{"compound": "Fe₂As₂O₇", "space_group": "C2/m", "method": "PBEsol", "remark": "doubtful", "mean nearest-neighbour (NN) spacing [Å]": 1.796, "unit-cell edge length b [Å]": 8.455}
{"compound": "ordered Cd₀.₈Hg₀.₂S", "space_group": "I4̄m2", "method": "PET-OMat-S (machine-learned potential)", "modulus of rigidity (Hill average) [GPa]": 17.82, "E_Hill [GPa]": 48.03, "second-order elastic constant C11 [GPa]": 82.28, "second-order elastic constant C12 [GPa]": 29.90, "second-order elastic constant C13 [GPa]": 45.76, "second-order elastic constant C33 [GPa]": 65.70}